Calculations on Si3 W5 (I4/mcm, No. 140) (0.2 at.% Si-rich) with RPBE + transition-state theory with r²SCAN vibrations (remark: the same calculation in r2SCAN missed its lab check on diffusion in compounds; leaves out a mechanism that could be faster; a lower path may exist) yield an Ea(W, ∥ c, 300 °C) for net transport, non-tracer of 2.72 eV, a log10 of the mass-transport (non-tracer) diffusion coefficient of W along the c axis in cm²/s at 100 °C of -39.3, a log10 of the mass-transport (non-tracer) diffusion coefficient of W along the c axis in cm²/s at 300 °C of -26.5 and a log10 of the mass-transport (non-tracer) diffusion coefficient of W along the c axis in cm²/s at 400 °C of -22.9.